r2SCAN+rVV10 predicts that a two-dimensional (2D) nanosheet of SiSbTe3 (R-3) (2 layers) has an electron affinity of 3.9 eV. r2SCAN gives the (100) surface of TaB (Cmcm) (4.9 Å film) a theoretical band gap of 0.0 eV. Measurements on bulk TaB (Cmcm) find a band gap of 0 eV (a metal, no gap). LDA gives a neutral sulfur vacancy (V(S)) (site 2 of 4) in Mg3Zn3S4Se2 (Cm) (36-atom cell, from the pure elements) (remark: doubtful: it includes the strain energy of another functional's geometry) a formation energy of 4.3 eV. PBEsol gives copper at the magnesium position (Cu(Mg)) (site 2 of 2) in ordered Mg0.5Hg0.5S (Cm) (1 in 8) (remark: doubtful: the moment doesn't fit the electron count, so bands are partly filled on this k-mesh) a net spin moment of the cell of 0.776 μB and a largest spin moment on one atom of 0.244 μB. SCAN gives PbBi2S4 (lead bismuth sulfide) (R-3m) a theoretical smallest direct gap of 1.028 eV. HSE06 gives intermetallic V9Mo (C2/m) a theoretical band gap of 0.0 eV. HSE06 predicts that rhombohedral SmOF has a magnetic moment of 1.7 μB per atom. HSE06 gives arsenic at the selenium position (As(Se)) (site 1 of 2) in β-SeO2 (Pmc21) (1 in 8) a theoretical widest gap near the Fermi level of 2.754 eV, a theoretical gap between filled and empty levels of 1.654 eV, a net spin moment of the cell of 1 μB and a largest spin moment on one atom of 0.259 μB. r2SCAN gives intermetallic Ca4Zn3In (Fmmm) a volume of 26 Å³ per atom. r2SCAN gives MnNiV2O7 (manganese nickel vanadium oxide) (C2) (remark: not the ground state) a hole mass (harmonic mean over directions) of 1.858 m_e, a largest spin moment on one atom of 4.139 μB and an energy of mixing from Ni2V2O7 and Mn2V2O7 in the C2/m structure of -3.461 meV/atom. r2SCAN predicts that a thin (110)-oriented layer of Ca2Sn2AsP (about 12 Å thick, with Y for the outermost Ca) has a work function of 3.7 eV. rVV10 gives a two-dimensional (2D) nanosheet of Mn2GeI6 (P-31m) (1 layer) (remark: not the ground state) an ionization energy of 5.7 eV. r2SCAN+SOC predicts that neutral hydrogen in an interstitial position (H(i)) in intermetallic Pd14AuBi (P4/mmm) (32-atom cell) has a density of states within about 0.4 eV of the Fermi level of 1.217 states/eV per atom. TM predicts that the InGa3N2As2 (11-20) surface (P3m1) (3.6 Å film) has an ionization energy of 5.4 eV. LDA predicts that intermetallic NbW3Mo8 (Cmmm) has a formation energy of 0.0 eV per atom. HSE06 gives a neutral strontium vacancy (V(Sr)) in intermetallic SrPd2Au4 (I4/mmm) (28-atom cell, from the pure elements) (remark: doubtful: it includes the strain energy of another functional's geometry) a formation energy of 3.7 eV. r2SCAN+D3(BJ) gives the LiTiSi2O6 clinopyroxene (001) surface (C2/c) (7.4 Å film) a surface energy of 1.9 J/m². PBEsol predicts that Al5As2P2Sb (Imm2) (remark: doubtful) has an electron effective mass of 0.32 electron masses. SG4 gives LaRuIrB2 (lanthanum ruthenium iridium boride) (I-4m2) a density of states within about 0.2 eV of the Fermi level of 0.269 states/eV per atom. PBEsol predicts that the (010) surface of IrSi (P21/c) (15.9 Å film) has a theoretical band gap of 0.0 eV. PBEsol predicts that intermetallic TiNb2Cu12 (I4/m) has a volume of 12 Å³ per atom. PBEsol predicts that a (11-20) film of RbNaTlBi (about 11 Å thick (on the ordered crystal's own axes), with Li for the outermost Na) has an ionization energy of 3.1 eV. HISS predicts that La2InGe (lanthanum indium germanide) (Amm2) has a theoretical band gap of 0.0 eV. PBEsol predicts that the (100) surface of LaCu2P2 (I4/mmm) (7.7 Å film) has a surface energy of 1.2 J/m².